crystal & space group & functional & B_0 [GPa] \\
\hline
InCl & Cmcm & r2SCAN+rVV10 & 21 \\